Calculated properties

A two-dimensional (2D) nanosheet of WSSe (parallel bilayer, Se-on-S stacking) was studied in r2SCAN, where its theoretical direct band gap equals 1.296 eV.
Within HSE06@PBE, a two-dimensional (2D) nanosheet of ordered In0.5Ga0.5S (parallel bilayer, S-on-Ga stacking) is found to have a theoretical direct band gap of 2.261 eV.
Within HSE06, a two-dimensional (2D) nanosheet of ScGaS3 is found to have a theoretical direct band gap of 2.066 eV.
A two-dimensional (2D) nanosheet of PbSe (lead(II) selenide) (two stacked monolayers, same orientation, lead over hollow sites) was studied in HSE06@PBE, where its theoretical direct band gap equals 0.759 eV.
A two-dimensional (2D) nanosheet of ordered In0.5Ga0.5O was studied in PBE+D3(BJ), where its theoretical direct band gap equals 1.551 eV.
Within PBE+D3, a sheet of InSe (two layers, parallel, Se over In) is found to have a theoretical direct band gap of 1.145 eV.
Within HSE06@PBE, a two-dimensional (2D) nanosheet of SnS2 (tin(IV) sulfide) (180°-twisted bilayer, S-on-S stacking) is found to have a theoretical direct band gap of 2.529 eV.
Within LDA, a sheet of MoSe2 (two layers, turned 180°, Se over Mo) is found to have a theoretical direct band gap of 1.575 eV.
Within HSEsol, a two-dimensional (2D) nanosheet of Bi2SeTe2 is found to have a theoretical direct band gap of 1.770 eV.
A two-dimensional (2D) nanosheet of HfS2 (hafnium disulphide) (bilayer, 0° twist, S atop S) was studied in LDA, where its theoretical direct band gap equals 1.775 eV.
Within LDA, a two-dimensional (2D) nanosheet of BiAsSe2Te is found to have a theoretical direct band gap of 1.188 eV.
A two-dimensional (2D) nanosheet of InS (indium monosulfide) (bilayer, 180° twist, S above a hollow site) was studied in HSE06, where its theoretical direct band gap equals 2.222 eV.